First-principles data

| formula | space group | system | functional | remark | ΔE$_{sub}$ [eV] |
|---|---|---|---|---|---|
| Mg2AuAg | P4/mmm | Ca substituting for Mg, 1 in 16 | r²SCAN-L | doubtful: it includes the strain energy of another functional's geometry | 0.07 |